## CdFeO₂ [P4/mmm]
DFT (PBEsol) results
density: 7.182 g/cm³
mean distance to the nearest neighbour: 2.243 Å
lattice constant a: 3.172 Å
lattice constant c: 4.601 Å
mean distance from the Fe site to its 6 nearest neighbours: 2.262 Å